Simulation summary

- rhombohedral aluminium trifluoride, substitutional Se on the F site (Se_F), best-case growth conditions for incorporation, μ_Se = 0 eV and μ_F = -4.33 eV with the elemental standard states as zero: r2SCAN with HSE06 band edges (remark: an unsure finite-size correction; not checked against measurements) ΔEf(q = +5) with the Fermi energy at the VBM -8.50 eV, ΔEf(q = +4) with the Fermi energy at the VBM -8.09 eV, ΔEf(q = +3) with the Fermi energy at the VBM -6.96 eV, ΔEf(q = +2) with the Fermi energy at the VBM -3.59 eV
- amorphous indium-gallium oxide (1:2 In:Ga), Ga atom (bonded to 4 O at 1.85 to 1.88 Å), melt-quench model no. 8, without defects: r2SCAN with semicore states (remark: such values missed their lab check; a learned potential made the glass) ⁷¹Ga quadrupolar coupling constant C_Q 13.7 MHz
- Mg diffusion along the coincidence interface of Cu(111) with Al-terminated α-Al2O3(0001), matched at 13:4 surface cells, rotated by 13.9°, Al2O3 strained by -4.2% and -4.2%: PBEsol (remark: the same calculation in r2SCAN missed its lab check; an idealized interface; the cell's two interfaces act on each other across the thin layer) energy of Mg in the substitutional position above its ground-state configuration there 0.00 eV
- HCHO* → HCO* + H* on Mo(110) precovered with 4.5 N(CH3)2/nm², supercell area of 1.12 nm²: rev-vdW-DF2 (remark: the layer rearranges into a higher form than its reference, and a lower one may exist) length of the breaking C-H bond in the transition state 1.54 Å, absolute value of the transition-state imaginary frequency, frozen slab 1025 cm^-1, q_Bader(ads) at the TS -1.12 e, zero-point energy contribution to the forward activation barrier -0.15 eV
- amorphous In-Zn oxide (In:Zn = 2:1), In atom (with a share of the trapped electrons; neighbours O at 2.08, 2.10, 2.17 and 2.27 Å; nearest metal In at 2.77 Å; 3.09 Å from the defect) at interstitial H (charge -1; as a hydroxyl; nearest metals Zn at 2.4 Å, Zn at 2.5 Å, In at 2.7 Å, In at 2.8 Å and In at 3.0 Å): r²SCAN (remark: such values missed their lab check, which had only other elements; a learned potential made the glass; metals trap two of the electrons, and in HSE06 such forms are almost never as stable as charge +1; includes a lasting rearrangement of the glass) ¹¹⁵In NMR quadrupolar coupling parameter C_Q 143 MHz, EFG asymmetry parameter η 0.09
- fluorinated bixbyite In2O3(111), with 3.4 F per nm², ligand transfer F* + SiCl2(CH3)2 → Cl* + SiFCl(CH3)2, which hands Cl to a top In atom (originally bonded to 3 O and 3 F), 1.78 nm² cell: r2SCAN+rVV10 (remark: not checked against measurements) energy of the most strongly bound state found relative to the separated reactants -2.00 eV, reaction energy from the most stable bound state found to the separated products 0.92 eV
- amorphous In-Zn oxide (In:Zn = 1:2), Zn atom (bonded to 4 O at 1.93 to 2.13 Å), defect-free, quenched sample 5: LAK on r2SCAN geometries (remark: such values missed their lab check; a learned potential made the glass) zinc-67 quadrupolar coupling C_Q 25.3 MHz
- zinc-blende Ge0.5Si0.5 (space group F-43m), substitutional Cd on the Si site (Cd_Si), modeled as ordered, charge state q = -2: HSE06 onsite force constant Φii of the cadmium atom along any direction 9.2 eV/Å²
- β-trisilicon tetranitride (space group P63/m), C–vacancy defect pair (C_Si–V_N), on N bonded to 3 Si at 1.74 Å on average, magnetization 1 μB per cell at charge 0 and 0 μB per cell at charge -1, not the lowest-energy form at charge 0: DD-r2SCAN (−/0) charge transition level above the VBM 4.22 eV, (−/0) charge transition level below the CBM 2.73 eV
- Sn–N bond-breaking step in wet etching of surface-oxidized tin nitride by aqueous HF with H3O⁺ (SnF3-NHSn(OH)3 cluster), route starting with metal binding of the new group, in 1 M pre-associated etchant with 3 extra explicit solvent waters: ωB97M-V/C-PCM//B3LYP-D4 (remark: this method missed its lab check; the metal has fewer neighbors than in many solids, so may react far more easily than its film; the metal may hold too few waters; ωB97M-V's barriers on metals are below measured ones; forms with a further bridge, which can be much lower, were left out) ΔG‡ at 25 °C (maximum rise in G from the reactants or any prior minimum) 74.0 kJ mol⁻¹, log₁₀(k_TST/s⁻¹) per bond (25 °C, [preassociated etchant] = 1 M) -0.2
- hafnium(IV) silicate (space group I41/amd), P–Ti defect pair (P_Si–Ti_Hf), charge -1, spin 1, about Cs symmetry, nucleus: O with 1 Si at 1.60 Å, 1 Hf at 2.16 Å and 1 Ti at 2.19 Å, 2.19 Å from the atom with the most spin, mean of 2 alike: r2SCAN on HSE06 geometries ¹⁷O quadrupole coupling constant -2.63 MHz, Voronoi spin population of the atom 0.022 electrons
- hydroxylated h-La2O3(0001) slab carrying 10.0 OH groups per nm², band of the bend of OH bonded to three La (the 4th highest in wavenumber of 4 such; one mode per cell) at the reacting site before the step O-H* + HfCl4 → O-HfCl3* + HCl, 1.2 nm² surface cell: r2SCAN+rVV10 (remark: such values missed their lab check in r2SCAN+rVV10; one of several forms of this termination) harmonic vibrational wavenumber ν̃ 501 cm^-1
- dissociation of adsorbed SiF4 into SiF3* and F* on Si-terminated Mo5Si3(110): rev-vdW-DF2 (remark: not checked against measurements) ΔrE for separately adsorbed species -0.46 eV
- rearranged form of amorphous InGaZnO4 with OH, then modified (added HF: 6.9 per nm²), recoil ejection of GaF2 from the surface, kick along the outward normal to the group GaF2 as a whole, which has 2 Ga-O bonds to the surface and whose Ga lies 1.08 Å below the highest atom, 1.16 nm² cell at 0 K, one trajectory after a recoil of 11.92 eV: r2SCAN molecular dynamics (remark: a learned potential made the glass) magnetic moment summed over the atomic spheres of the GaF2 at 11.8 fs 0.00 Bohr magnetons, magnetic moment summed over the atomic spheres of the GaF2 at 23.8 fs 0.00 Bohr magnetons, magnetic moment summed over the atomic spheres of the GaF2 at 38.8 fs 0.00 Bohr magnetons, magnetic moment summed over the atomic spheres of the GaF2 at 56.8 fs 0.00 Bohr magnetons, magnetic moment summed over the atomic spheres of the GaF2 at 82.3 fs 0.00 Bohr magnetons, magnetic moment summed over the atomic spheres of the GaF2 at 113.8 fs 0.51 Bohr magnetons
- hexagonal germanium(IV) oxide, Ni hopping between interstitial positions, path: the lowest for long-range travel along one line, charge +2: HSE06 (remark: not checked against measurements) migration barrier Em 0.07 eV
- hafnium(IV) carbide (space group Fm-3m), Cl hopping between interstitial positions, in its equilibrium configuration Cl kicks out a host C atom and occupies its site: PBEsol + harmonic transition-state theory on rescaled r2SCAN geometries and vibrations (remark: not checked against measurements; a lower path may have been missed; most of the impurity would be trapped at vacancies, so a measured diffusivity would be lower) log10 of the diffusion coefficient in m²/s at 100 °C -77.4, log10 of the diffusion coefficient in m²/s at 400 °C -46.3, log10 of the diffusion coefficient in m²/s at 800 °C -31.9, activation energy for diffusion from the Arrhenius slope at 400 °C 5.15 eV, log10 D0 (D0 in m²/s, T = 400 °C) -7.7
- pristine TiN(100), C atom (in CH3; bonded to 3 H, and to Ti of the surface) of the adsorbed product of the step InMe3 → InMe2* + Me*, adsorbed at a surface density of 0.86 × 10¹⁴ per cm²: r2SCAN on r2SCAN+rVV10 geometries (remark: the product may have lower forms) ground-state Bader charge of C -0.45 e, Bader charge on C in the core-hole state, including the charge of the hole -1.20 e, extra electrons in the adsorbate's Bader volumes with the core hole relative to the ground state (overestimate of charge transfer) 0.59
- monoclinic hafnium(IV) oxide (space group P21/c), Ti–H defect pair (Ti_Hf–H_i), charge 0, C1 symmetry, local vibrational mode: the 3rd highest of 3, a bend or wag of H across its bond to O: r²SCAN (remark: may lie within the host's longitudinal optical band) proportion of the vibrational mode's kinetic energy localised on the hydrogen of the defect 0.88, fractional contribution to the kinetic energy of the mode from one oxygen atom located 0.98 Å from the defect hydrogen 0.05
- H-covered Ru(10-10) at a coverage of 13.1 H atoms/nm², starting from the clean surface, 0.92 nm² supercell: r2SCAN+rVV10 (remark: r2SCAN+rVV10's magnetism here may be an artefact) mean net atomic charge (Bader) of added H with 3 Ru neighbours -0.24 e, mean H-Ru bond length for added H bonded to 3 Ru 1.899 Å
- WS2 stack of 6 layers with layer stacking AbA BcB CaC AbA CaC BcB, sites lettered from the bottom, stacking written from the bottom layer up, anion sites capitalized: r2SCAN+rVV10 (remark: not checked against measurements) calculated electronic band gap 1.20 eV
- hafnium- and carbon-doped cubic rocksalt Al0.67Sc0.33N (8.33% of cation sites and 8.33% of anion sites, respectively), relaxed lattice parameters and positions (zero stress), one Al28Sc16Hf4C4N44 SQS, no configurational averaging: r2SCAN+rVV10 cell volume normalized per cation site 19.61 Å3
- dried a-SiO2 with strained, exposed Si atoms and 1.4 free OH groups per nm², C atom (bonded to H and 2 C; C-C 1.36 to 1.44 Å; one of 2 alike) of intact adsorbed MgCp2, adsorbed at a surface density of 0.69 × 10¹⁴ per cm²: r2SCAN+rVV10 (remark: one small patch, and a learned potential made the glass; the surface is metastable, as it has a lower form; partly dissociated, with a bond stretched by over 18%; at best metastable, as a reacted form is lower) d(C–H) 1.08 Å, perpendicular height above the outermost heavy atom of the adsorbate-free substrate 2.2 Å
- Si(100)-(2×1)-H phase with all dimers doubly occupied as H–Si–Si–H, band of the bend of SiH bonded to three Si (8 modes per cell) at the reacting site before the step Si-H* + Mo(NtBu)2(NMe2)2 → Si-Mo(NtBu)2(NMe2)* + HNMe2, 1.2 nm² surface cell: r2SCAN+rVV10 (remark: not checked against measurements) integrated IR absorption intensity per cell, polarised along the surface normal 0.9 km/mol
- dissociation of adsorbed CH3CH2I into CH2CH2I* and H* on Rh(111) bearing 1.3 hexafluoroacetylacetonate per nm², 1.57 nm² cell, hfac: hexafluoroacetylacetonate: harmonic transition-state theory on RPBE//rev-vdW-DF2 (remark: an adsorbed state may be short-lived; further bonds break past the saddle) base-10 logarithm of the per-site reverse rate constant in s⁻¹ at 300 °C and unit coverages 8.3